First-principles data

[r2SCAN meta-GGA] orthorhombic Si3Ge2C [#44]: DOS near E_F (about ±0.4 eV) = 0.068 states/eV per atom, frequency of the highest optical mode at Γ in the computed cell = 748.2 cm^-1, energy of mixing ΔE_mix (reference states: Si5C and Ge5C, both in space group Imm2) = -46.84 meV per atom
[r2SCAN meta-GGA] Pd8Ag [I4/mmm]: DOS near E_F (about ±0.4 eV) = 1.542 states/eV per atom, frequency of the highest optical mode at Γ in the computed cell = 189.1 cm^-1
[r2SCAN+rVV10] Ni6Ga4AlIn [I4/mmm]: DOS near E_F (about ±0.4 eV) = 0.417 states/eV per atom, energy of mixing ΔE_mix (reference states: Ni3Ga2Al and Ni3Ga2In, both in space group P4/mmm) = 24.90 meV per atom
[vdW-DF2] tetragonal Ba4Ga4Al3Si [#121] (remark: doubtful): DOS near E_F (about ±0.4 eV) = 0.439 states/eV per atom
[WC] B2 PdAl [Pm-3m]: DOS near E_F (about ±0.4 eV) = 0.322 states/eV per atom
[HSE06 hybrid DFT] Co2RhNi3Mg6 [Immm], -1% biaxial strain in the (001) plane: DOS near E_F (about ±0.4 eV) = 0.358 states/eV per atom, strain energy = 1.724 meV per atom, average in-plane stress (tensile positive) = -2.227 GPa
[r2SCAN meta-GGA] cubic Pt4Al7Sn [#215] (remark: doubtful): DOS near E_F (about ±0.4 eV) = 0.358 states/eV per atom
[PBEsol+SOC] Ca2RuPtO6 [C2/m]: DOS near E_F (about ±0.4 eV) = 0.315 states/eV per atom, largest local magnetic moment (spin contribution) = 1.230 μB, largest magnitude of the atomic orbital moment μ_L = 0.119 μB
[GGA-PBEsol] cubic SiSe2 (silicon diselenide) [#205]: DOS near E_F (about ±0.4 eV) = 0.413 states/eV per atom
[WC] geversite (platinum diantimonide): DOS near E_F (about ±0.4 eV) = 0.198 states/eV per atom
[GGA-PBEsol] orthorhombic ScCoAgZn [#44]: DOS near E_F (about ±0.4 eV) = 0.675 states/eV per atom, spin polarization near E_F = -6.65 %, frequency of the highest optical mode at Γ in the computed cell = 248.8 cm^-1, largest local magnetic moment (spin contribution) = 0.588 μB
[MS1] Ta2RuAl3 [P63/mmc]: DOS near E_F (about ±0.4 eV) = 0.620 states/eV per atom